Calculated properties

| formula | space group | case | method | remark | result |
|---|---|---|---|---|---|
| tetragonal Sc3MgRu2 | P4/mmm | crystal structure from r2SCAN | DFT (r2SCAN) | - | average carrier speed at the Fermi level 5.52 ×10⁵ m/s |
| surface reaction CH2CCHCCH_ads → CH2CCHC_ads + CH_ads at the Al-terminated (001) surface of θ-CuAl2 | - | - | rev-vdW-DF2 | - | length of the breaking C-C bond at the TS 2.15 Å; abs(ν_imag) at the TS, rigid slab 297 cm-1; net adsorbate charge at the transition state from Bader analysis -4.26 e; ΔE_ZPE‡ for the forward reaction -0.09 eV |
| non-crystalline ZrO2 | - | reaction Zr-O + NH3 → Zr-NH2 + H-O of one molecule with one Zr-O bond, at one 2.18 Å bond picked for a low product, with the attacked Zr bonded to 6 O, and the leaving O to 4 Zr at angles of 100°, 103° and 106° to the bond | transition-state theory on r2SCAN+rVV10 | not checked against measurements; a learned potential made the glass; other bonds change too; may be several orders of magnitude too high; the search is unsure in glasses with a metal; the attacked bond doesn't fully break; no tunnelling or back reaction | log10 of the rate constant in s⁻¹ from the pre-reaction complex at 25 °C -14.5; log10 of the number of reactions per bond per second at 25 °C when equilibrated with the gas at 1 bar -22.1 |
| the gas-phase ligand exchange Ti(CH3)Cl3 + AlH3 → TiHCl3 + AlH2(CH3) | - | - | PW6B95-D3(BJ)//ωB97X-D3(BJ) | not checked against measurements; a lower saddle may exist | relative enthalpy ΔH of the singlet TS in step 1 of 2 at 298 K (separated reactants as zero) -9.2 kJ/mol |
| a-Ta2O5 slab with 4.7 surface OH per nm² | - | reaction C3H9Si* + H2 → C3H10Si + H* at a full inhibitor layer of (dimethylamino)trimethylsilane (bound by SiMe3(NMe2) + H* → SiC3H9* + C2H7N; 3.9 per nm²), supercell area 1.27 nm², p_gas = 10 Pa | transition-state theory on r2SCAN+rVV10 | this method missed its lab check on layers' densities and losses; one patch of a glass that a learned potential made; the loss may only thin the layer; the slab has a lower form; with estimated vibrations | common logarithm of the net per-site reaction rate in s⁻¹ at 150 °C, competition from other reactions ignored -25.4; common logarithm of the net per-site reaction rate in s⁻¹ at 250 °C, competition from other reactions ignored -20.1; common logarithm of the net per-site reaction rate in s⁻¹ at 350 °C, competition from other reactions ignored -16.5; common logarithm of the net per-site reaction rate in s⁻¹ at 450 °C, competition from other reactions ignored -13.9 |
| pristine ruthenium (0001) substrate | - | surface Ru atom (bonded to 9 Ru, and to Cl of the adsorbate; level with the adsorbate-free surface's top heavy atom; one of 3 alike) beside intact adsorbed SiCl4, surface coverage 0.99 nm⁻² | r2SCAN on r2SCAN+rVV10 geometries | at best metastable, as a reacted form is lower | ground-state Bader charge of Ru 0.00 e; Bader charge of Ru with the core hole (hole charge included) -0.27 e |
| GaF3(01-12) plus one GaF3 unit | - | reaction Ga(hfac)* + F* + Hhfac(g) → Ga(hfac)2* + HF(g) at the added Ga atom (originally bonded to 6 F), simulation cell with a 2.01 nm² cross-section parallel to the surface | RPBE//r2SCAN+rVV10 | not checked against measurements | energy of reaction for ligand uptake 0.09 eV |
| Si(100)-(2×1), with one Cl on each dimer atom | - | reaction Ge2H6 → GeH2(GeH3)* + H* (opening one of the surface's Si-Si bonds), 1.18 nm² cell, gas at 10 Pa | transition-state theory on ωB97M-V//r2SCAN+rVV10 | r2SCAN+rVV10 missed its lab check on sticking probabilities; a lower path may exist; the product can fall back, so it assumes a further step that takes 1 s; with estimated vibrations | common logarithm of the net per-site reaction rate in s⁻¹ at 150 °C, competition from other reactions ignored -24.5; common logarithm of the net per-site reaction rate in s⁻¹ at 250 °C, competition from other reactions ignored -19.8; common logarithm of the net per-site reaction rate in s⁻¹ at 350 °C, competition from other reactions ignored -16.7; common logarithm of the net per-site reaction rate in s⁻¹ at 450 °C, competition from other reactions ignored -15.8 |
| SiH2I2 adsorbed on the hydroxylated α-Al2O3 (0001) surface (15.3 bridging OH nm⁻²) | - | non-dissociative adsorption, θ = 0.73 nm⁻² | r2SCAN+rVV10 | - | deformation energy of the substrate 1.13 eV; distortion energy of the adsorbate, E_dist,ads 2.40 eV; interaction energy (E_int) of the distorted fragments, adsorbate and surface -4.28 eV; E_ads,nl (nonlocal dispersion part of the adsorption energy) -0.42 eV; change in zero-point vibrational energy on adsorption 0.06 eV; maximum harmonic frequency of the adsorbate 2281 cm-1 |
| quartz (SiO2) | P3221 | potassium in an interstitial position (K_i), ground-state configuration in each charge state | hybrid DFT (HSE06) | a doubtful state; depends on the cell's size; not checked against measurements | V_rel (q = -1, EF = VBM) 57.6 Å3; relaxation volume at charge -1, Fermi level at the bottom of the conduction band 40.8 Å3; dΔE_f/dε for (001) in-plane biaxial strain (positive in tension), q = -1, εF = 0 at the VBM -245 meV/%; lowest slope of formation energy vs. tensile strain among defect orientations, uniaxial stress along [100], charge -1, Fermi level at the valence band maximum -173 meV/%; strain coefficient of the formation energy (tension positive) for uniaxial loading along [100] with free lateral relaxation, most positive over orientations, charge -1, Fermi level at EV -58 meV/% |
| dissociation of adsorbed MoO2Cl2 into adsorbed MoO2Cl and Cl on O-precovered Mo(110) (10.7 O atoms per nm²) | - | 1.12 nm² of surface per periodic cell | harmonic transition-state theory on RPBE//rev-vdW-DF2 | the layer rearranges into a higher form than its reference, and a lower one may exist; an adsorbed state may be short-lived; it may split as it lands; the layer has a lower arrangement that the search missed; the barrier may be far too high, as the path may not begin at the reactant's lowest pose; no saddle was found on the path; may be too fast, as any rise to the separated fragments isn't counted | log10 of the rate constant of the forward reaction in s⁻¹ at 200 °C 0.6; log10 of the rate constant of the forward reaction in s⁻¹ at 300 °C 2.8; log10 of the rate constant of the forward reaction in s⁻¹ at 400 °C 4.3 |
| N dopant at the O site of amorphous Ga-Zn-O with cation ratio Ga:Zn = 2:1 | - | at an O position whose bonds measured 1.85 and 1.92 Å to Ga and 2.20 and 2.24 Å to Zn before the defect was created | HSE06 (relaxed in HSE06) | a learned potential made the glass; not checked against measurements, and a related check on crystals missed; the RPA puts such levels lower in energy; one site in one model; may include the glass's own relaxation | Ec − ε(1-/1+) 1.49 eV |
| amorphous In-Ga-Zn oxide (In:Ga:Zn = 3:2:1) | - | In atom (bonded to 5 O; 3.74 Å from the defect) at an O vacancy (charge +2; the missing O was bonded to 2 In and 1 Ga; nearest metals In at 2.0 Å, In at 2.4 Å, Ga at 2.6 Å, Ga at 3.0 Å and Ga at 3.4 Å) | HSE06 on r2SCAN geometries | such values missed their lab check, which had only other elements; a learned potential made the glass; the sign means little, as η is near 1 | indium-115 quadrupolar coupling C_Q -158 MHz |
| amorphous indium gallium zinc oxide with an atomic ratio of In:Ga:Zn = 1:1:4 | - | Ga atom (bonded to 4 O at 1.78 to 1.92 Å), quenched, defect-free, sample ID 3 | HSE06 on r2SCAN geometries | such values missed their lab check; a learned potential made the glass | C_Q (e²qQ/h) of ⁷¹Ga -24.2 MHz |
| AlN(10-10) surface with every topmost Al capped by one NH2 and every topmost N by one H | - | C atom (in C3H9AlNO; bonded to H, O and 2 C) of the adsorbed product of the step N-AlMe(OiPr)* + NH3 → N-Al(NH2)(OiPr)* + CH4 (earlier: AlMe2(OiPr) monomer binds at N-H and loses Me as CH4), surface coverage 1.08 nm⁻² | PBEsol ΔSCF on r2SCAN+rVV10 geometries | not checked against measurements; the product may have lower forms | chemical shift of the C 1s binding energy against C with H, O and 2 C neighbours in a free dimethylaluminium isopropoxide (DMAI) molecule -1.03 eV |
| pristine RuAl (110) facet | - | F atom (bonded to Si, and to Ru of the surface) of intact adsorbed SiF4, surface coverage 1.00 nm⁻² | RPBE ΔSCF on r2SCAN+rVV10 geometries | its lab check passed, but had no case like this; partly dissociated, with a bond stretched by over 18%; at best metastable, as a reacted form is lower | F 1s core-level binding energy relative to EF (calibrated against one experimental peak) 685.26 eV |